Crystal	System	Theory	Remark	Result
non-crystalline SiO$_{2}$ carrying 4.1 OH per nm² of surface	C atom (in a molecule with no bond to the surface; bonded to 3 H and Hf; C-Hf 2.27 Å) of intact adsorbed HfCp2Me2, coverage = 0.69/nm2	r2SCAN+rVV10	one small patch, and a learned potential made the glass; the surface is metastable, as it has a lower form	C-H bond distance 1.10 Å; vertical position with respect to the top non-H surface atom prior to adsorption 2.0 Å
bare Mo(110) slab	C atom (bonded to 3 H and C) of intact adsorbed HexSH, coverage = 0.89/nm2	r2SCAN+rVV10	at best metastable, as a reacted form is lower	C-H bond distance 1.09 Å; bonded C–C distance 1.52 Å; vertical position with respect to the top non-H surface atom prior to adsorption 3.9 Å
clean TiN(100)	C atom (bonded to 3 H and C) of intact adsorbed EtOH, coverage = 0.86/nm2	r2SCAN+rVV10	-	C-H bond distance 1.09 Å; bonded C–C distance 1.51 Å; vertical position with respect to the top non-H surface atom prior to adsorption 3.4 Å
Si(111) with a full monolayer of H, one bound to each top Si atom	C atom (in C9H24HfN3; bonded to 3 H and C; one of 3 alike) of the adsorbed product of the step Si-H* + Hf(NEtMe)4 → Si-Hf(NEtMe)3* + HNEtMe, coverage = 0.87/nm2	r2SCAN+rVV10	the product may have lower forms	C-H bond distance 1.09 Å; bonded C–C distance 1.53 Å; vertical position with respect to the top non-H surface atom prior to adsorption 3.9 Å
gaseous dimethylsilane (SiH2Me2)	C atom (bonded to 3 H and Si; one of 2 alike), isolated molecule	r2SCAN+rVV10	-	C-H bond distance 1.09 Å; C-Si bond distance 1.87 Å
bare Ir(111) slab	C atom (in C3H9AlN; bonded to 3 H and N; one of 3 alike) of reacted AlH3(NMe3) (split into C3H9AlN (on Ir) and 3 × H (on Ir)), coverage = 0.98/nm2	r2SCAN+rVV10	other products may be lower	C-H bond distance 1.09 Å; C-N bond distance 1.49 Å; vertical position with respect to the top non-H surface atom prior to adsorption 4.2 Å
clean C54-TiSi$_{2}$(001)	C atom (bonded to 3 H and S) of intact adsorbed MeSH, coverage = 0.64/nm2	r2SCAN+rVV10	the thin slab distorts; the surface is metastable, as it has a lower form	C-H bond distance 1.09 Å; C-S bond distance 1.82 Å; vertical position with respect to the top non-H surface atom prior to adsorption 3.3 Å
bare Cu(111) slab	C atom (bonded to H, C and N; one of 2 alike) of intact adsorbed 1,3-dimethylimidazol-2-ylidene, coverage = 1.14/nm2	r2SCAN+rVV10	-	C-H bond distance 1.08 Å; bonded C–C distance 1.35 Å; C-N bond distance 1.37 Å; vertical position with respect to the top non-H surface atom prior to adsorption 4.5 Å
a-Al$_{2}$O$_{3}$ with F coverage of 7.2 nm⁻²	C atom (bonded to 2 H, O and C) of intact adsorbed EtOH, coverage = 0.90/nm2	r2SCAN+rVV10	one small patch, and a learned potential made the glass; the surface is metastable, as it has a lower form	C-H bond distance 1.09 Å; C-O bond distance 1.48 Å; bonded C–C distance 1.50 Å; vertical position with respect to the top non-H surface atom prior to adsorption 0.9 Å
H/Ru(0001) (1 ML, fcc hollow)	C atom (in C7H20NSi, which has no bond to the surface; bonded to 3 H and Si; C-Si 1.85 Å; one of 2 alike) of reacted SiMe3(NEt2) (turned into C7H20NSi (with H from the slab, with no bond to the surface)), coverage = 0.99/nm2	r2SCAN+rVV10	other products may be lower	C-H bond distance 1.09 Å; vertical position with respect to the top non-H surface atom prior to adsorption 3.9 Å
gaseous tris(acetylacetonato)gallium (Ga(acac)3)	C atom (bonded to 3 H and C; one of 6 alike), isolated, in vacuum	r2SCAN+rVV10	-	C-H bond distance 1.09 Å; bonded C–C distance 1.50 Å
Si-terminated bare CoSi$_{2}$(111) surface (outermost trilayer Si-Co-Si)	C atom (bonded to 3 H and Si; one of 3 alike) of intact adsorbed SiMe3(OMe), coverage = 0.91/nm2	r2SCAN+rVV10	-	C-H bond distance 1.09 Å; C-Si bond distance 1.85 Å; vertical position with respect to the top non-H surface atom prior to adsorption 3.3 Å
gaseous N,N'-diisopropyl-N'',N''-dimethylguanidine (Hguan)	C atom (bonded to 3 H and C; C-C 1.53 Å; one of 2 alike), isolated, in vacuum	r2SCAN+rVV10	-	C-H bond distance 1.09 Å
gaseous methyl isocyanide (CNMe)	C atom (bonded to 3 H and N), isolated, in vacuum	r2SCAN+rVV10	-	C-H bond distance 1.09 Å; C-N bond distance 1.41 Å
OH-terminated m-ZrO$_{2}$($\bar{1}$11) (4.5 bridging OH nm⁻²)	C atom (in C7H11HfN; bonded to H, 2 C and Hf; one of 5 alike) of the adsorbed product of the step O-H* + O-Hf(C5H5)(NMe2)2* → (O)2Hf(C5H5)(NMe2)* + HNMe2 (earlier: HfCp(NMe2)3 binds at O-H and loses NMe2 as HNMe2), coverage = 0.75/nm2	r2SCAN+rVV10	the product may have lower forms	C-H bond distance 1.08 Å; length of the shortest carbon–carbon bond 1.41 Å; max. C-C bond distance 1.42 Å; C-Hf bond distance 2.54 Å; vertical position with respect to the top non-H surface atom prior to adsorption 2.4 Å
bare Co(0001) slab	C atom (bonded to 2 H, O and C) of intact adsorbed EtOH, coverage = 1.19/nm2	r2SCAN+rVV10	-	C-H bond distance 1.09 Å; C-O bond distance 1.45 Å; bonded C–C distance 1.51 Å; vertical position with respect to the top non-H surface atom prior to adsorption 3.2 Å
gaseous 1,3-diisopropyltriazene (Htriaz)	C atom (bonded to 3 H and C; C-C 1.53 Å; one of 2 alike), isolated molecule	r2SCAN+rVV10	-	C-H bond distance 1.09 Å
clean GaAs(110)	C atom (bonded to 2 H, C and S) of intact adsorbed EtSH, coverage = 0.74/nm2	r2SCAN+rVV10	-	C-H bond distance 1.09 Å; bonded C–C distance 1.52 Å; C-S bond distance 1.83 Å; vertical position with respect to the top non-H surface atom prior to adsorption 2.8 Å
bare β-Si$_{3}$N$_{4}$ (0001) surface	C atom (bonded to H and 2 C, and to N of the surface) of intact adsorbed pyridine, coverage = 0.67/nm2	r2SCAN+rVV10	the surface is metastable, as it has a lower form	C-H bond distance 1.09 Å; length of the shortest carbon–carbon bond 1.56 Å; max. C-C bond distance 1.57 Å; C–N(surf) bond length 1.53 Å; vertical position with respect to the top non-H surface atom prior to adsorption 1.0 Å
non-crystalline HfO$_{2}$ carrying 6.7 OH per nm² of surface	C atom (in C11H24HfN3; bonded to H, 2 C and Hf; one of 5 alike) of reacted HfCp(NMe2)3 (split into C9H17HfN2 (on O) and C2H7N (with H from the slab, with no bond to the surface)), coverage = 0.84/nm2	r2SCAN+rVV10	one small patch, and a learned potential made the glass; other products may be lower	C-H bond distance 1.08 Å; length of the shortest carbon–carbon bond 1.40 Å; max. C-C bond distance 1.41 Å; C-Hf bond distance 2.67 Å; vertical position with respect to the top non-H surface atom prior to adsorption 1.3 Å
gaseous tris(tert-butoxo)bismuth (Bi(OtBu)3)	C atom (bonded to 3 H and C; one of 9 alike), isolated, in vacuum	r2SCAN+rVV10	-	C-H bond distance 1.09 Å; bonded C–C distance 1.53 Å
clean AlN(10$\bar{1}$0)	C atom (bonded to H and 2 C; one of 3 alike) of intact adsorbed RuCp2, coverage = 1.08/nm2	r2SCAN+rVV10	partly dissociated, with a bond stretched by over 18%	C-H bond distance 1.08 Å; length of the shortest carbon–carbon bond 1.40 Å; max. C-C bond distance 1.44 Å; vertical position with respect to the top non-H surface atom prior to adsorption 2.8 Å
gaseous triisobutylaluminium (Al(iBu)3)	C atom (bonded to H and 3 C; one of 3 alike), isolated, in vacuum	r2SCAN+rVV10	-	C-H bond distance 1.10 Å; length of the shortest carbon–carbon bond 1.53 Å; max. C-C bond distance 1.54 Å
gaseous tetrakis(ethylmethylamido)tin (Sn(NEtMe)4)	C atom (bonded to 3 H and C; one of 4 alike), isolated, in vacuum	r2SCAN+rVV10	-	C-H bond distance 1.09 Å; bonded C–C distance 1.52 Å
gaseous 2,3-dimethyl-1,3-butadiene (dmbd)	C atom (bonded to 2 H and C; one of 2 alike), isolated molecule	r2SCAN+rVV10	-	C-H bond distance 1.08 Å; bonded C–C distance 1.34 Å
gaseous N,N'-di-tert-butylacetamidine (HtBu-amd)	C atom (bonded to 3 H and C; C-C 1.53 Å; the 2nd highest in binding energy of 3 such; one of 3 alike), isolated, in vacuum	r2SCAN+rVV10	-	C-H bond distance 1.09 Å
clean (010) face of orthorhombic NiSi (Pnma, shortest axis b)	C atom (in C8H13Pt; bonded to 3 H and C) of reacted Pt(MeCp)Me3 (split into C8H13Pt (on Si) and CH3 (on Si)), coverage = 0.89/nm2	r2SCAN+rVV10	the thin slab distorts; the surface is metastable, as it has a lower form; other products may be lower	C-H bond distance 1.09 Å; bonded C–C distance 1.49 Å; vertical position with respect to the top non-H surface atom prior to adsorption 4.6 Å
Si0.5Ge0.5(100)-(2×1), with one H on each dimer atom	C atom (in C5H13AlO; bonded to 3 H and C; one of 2 alike) of reacted AlMe2(OiPr) (inserted into a surface Ge-Si bond), coverage 0.82 per nm²	r2SCAN+rVV10	one random arrangement of the alloy; other products may be lower	C-H bond distance 1.09 Å; bonded C–C distance 1.51 Å; vertical position with respect to the top non-H surface atom prior to adsorption 2.8 Å
gaseous N,N'-dimethyl-2,4-pentanediimine (enamine) (Hnacnac)	C atom (bonded to 3 H and N; C-N 1.44 Å), isolated, in vacuum	r2SCAN+rVV10	-	C-H bond distance 1.09 Å
gaseous formic acid (HCOOH)	C atom (bonded to H and 2 O), isolated, in vacuum	r2SCAN+rVV10	-	C-H bond distance 1.10 Å; smallest bond length d(C–O) 1.20 Å; longest C–O bond length 1.34 Å
gaseous tricarbonyl(methylcyclopentadienyl)manganese (Mn(MeCp)(CO)3)	C atom (bonded to H, 2 C and Mn; C-C 1.42 to 1.43 Å, C-Mn 2.14 Å; one of 2 alike), isolated molecule	r2SCAN+rVV10	-	C-H bond distance 1.08 Å
gaseous (benzene)(1,3-cyclohexadiene)ruthenium (Ru(C6H6)(chd))	C atom (bonded to H, 2 C and Ru; C-C 1.42 to 1.43 Å, C-Ru 2.13 Å; one of 2 alike), isolated, in vacuum	r2SCAN+rVV10	-	C-H bond distance 1.08 Å